Computed values

MnCo7 intermetallic (Cmm2), +1% [100] uniaxial strain
functional: PBE
V/N: 11.1 Å³/atom

Ti3P2Se3 (P-62m)
functional: PET-OMAD-S (machine-learned potential)
V/N: 17.4 Å³/atom